Computed values

tetragonal Cs2MgCl4 (cesium magnesium chloride) (I4/mmm), (100) facet, 7.6 Å film; PBEsol; calculated energy gap: 3.99 eV
monoclinic InGa5Se5S (Cm), sheet, 1 layer; HSE06+D3; calculated energy gap: 2.83 eV
trigonal LaPt2PdSi2 (lanthanum platinum palladium silicide) (P-3m1), (10-10) facet, 10.9 Å film; r2SCAN; calculated energy gap: 0.00 eV
tetragonal Sc-Hf-In compound Sc2HfIn3 (P4/mmm), (101) facet, 9.2 Å film; HSE12s; calculated energy gap: 0.00 eV
orthorhombic mercury sulfide (HgS) (Cmc2_1); N12-SX; calculated energy gap: 0.49 eV; vs experimental value: HgS (red, P3121): band gap 2.07 eV
tetragonal Fe-Pd compound Fe4Pd5 (I4/mmm); optB88-vdW; calculated energy gap: 0.00 eV
LaPdSb2 (P4/nmm), (100) surface, 6.7 Å film; optB88-vdW; calculated energy gap: 0.00 eV
orthorhombic Fe-Pd-Au compound FePd6Au5 (Cmmm), (010) facet, 11.9 Å film; r2SCAN; calculated energy gap: 0.00 eV
ScZrRh2 (Fm-3m); HSE06; calculated energy gap: 0.00 eV
orthorhombic Sr3Al2Ge2 (strontium aluminum germanide) (Immm), (010) facet, 12.0 Å film; r2SCAN; calculated energy gap: 0.00 eV
trigonal Mg-Ir-Cu compound Mg3IrCu2 (P-3m1), (10-10) facet, 11.4 Å film; r2SCAN+SOC; calculated energy gap: 0.00 eV
orthorhombic La2Ni3PtSi2Ge2 (I2_12_12_1); LDA; calculated energy gap: 0.00 eV
Ti2Co3Si (P63/mmc); r2SCAN; calculated energy gap: 0.00 eV
Ca3Ag2 (P4/mbm); HSE12s; calculated energy gap: 0.00 eV
tetragonal Ti-Ta-Mo-Cu compound Ti6TaMoCu4 (I4/mmm); vdW-DF3-opt2; calculated energy gap: 0.00 eV
K2MnI5 (I4mm), (100) surface, 8.3 Å film; HISS; calculated energy gap: 0.98 eV
monoclinic AlB2P2As (C2); HSE06; calculated energy gap: 1.27 eV
tetragonal Cd2SnGeP4 (I-4), (100) facet, 11.6 Å film; HSE06; calculated energy gap: 1.47 eV
Fr8Hg2As3P (Pm); HSE06; calculated energy gap: 0.73 eV
hexagonal Re3CdGe2 (rhenium cadmium germanide) (P6/mmm); r2SCAN; calculated energy gap: 0.00 eV
tetragonal Ag-Al compound Ag4Al3 (I4/mmm), (001) facet, 13.9 Å film; PBEsol; calculated energy gap: 0.00 eV
monoclinic Ba2Cu2HfS5 (barium copper hafnium sulfide) (C2/m), (010) facet, 3.9 Å film; HSE06; calculated energy gap: 2.94 eV
monoclinic Y-Ag-Ga compound Y2Ag2Ga3 (C2/m); r2SCAN+D3(BJ)-ATM+SOC; calculated energy gap: 0.00 eV
tetragonal Ca-Mg-Ga-Al compound CaMgGa2Al (I-4m2); HSE06; calculated energy gap: 0.00 eV
monoclinic InGa4P4As (Cm); LDA (remark: doubtful: the result may owe much to the strain of another method's geometry); calculated energy gap: 0.97 eV
rhombohedral Pt-Cu compound PtCu6 (R-3m), (10-11) facet, 3.5 Å film; r2SCAN; calculated energy gap: 0.00 eV
trigonal CoPdSb2 (cobalt palladium antimonide) (P-3m1), (10-10) facet, 6.8 Å film; PBEsol+DMFT; calculated energy gap: 0.00 eV
monoclinic Ga2Al8P4SbAs5 (C2); HSE06; calculated energy gap: 1.86 eV
BiSb (R3m); HSEsol (remark: doubtful: the gap is so narrow that the bands may be crossed or inverted); calculated energy gap: 0.03 eV
cubic Mg-Zr-Pt-Pd compound MgZrPtPd (F-43m), (110) facet, 13.7 Å film; HSE06; calculated energy gap: 0.00 eV
orthorhombic CdHgTe2 (cadmium mercury telluride) (Pnma); TASK; calculated energy gap: 1.07 eV
tetragonal Ca-Mg-Y-Zn compound CaMgYZn (P4mm), (110) facet, 7.6 Å film; HSE12s; calculated energy gap: 0.00 eV